Computed values

Formula & System & Theory & Remark & ΔE_rxn (vs. free molecule + empty glass, negative = favourable) [eV] \\
\hline
a-Al₃O₃N & reaction Al-N + H2 → Al-H + H-N of one molecule with one Al-N bond, at one 2.04 Å bond picked for a low transition state, with the attacked Al bonded to 1 O and 3 N, and the leaving N to 4 Al at angles of 107°, 110° and 112° to the bond & r²SCAN on r²SCAN+rVV10 geometries & the same calculation in r2SCAN+rVV10 missed its lab check on reaction energies; a learned potential made the glass; the search is unsure in glasses with a metal & 0.40 \\